Simulation summary

Within r2SCAN+U, HoCdMnScO6 (P-1) (remark: 4f moments left out) is found to have a net moment of 0.00 μB per atom.